## YPd2Pb2 in I4/mmm
r²SCAN-L results
R at 589 nm: 46.46 %
refractive index at a wavelength of 589 nm: 2.664
imaginary refractive index (589 nm): 2.545
refractive index at a wavelength of 193 nm: 0.981
imaginary refractive index (193 nm): 1.927